formula & space group & method & energy of mixing from Cu2HgSiTe4 and Ag2HgSiTe4 in the I-42m structure [meV/atom] \\
\hline
CuAgHgSiTe$_{4}$ & I$\bar{4}$, No. 82 & DFT (LDA) & -0.984 \\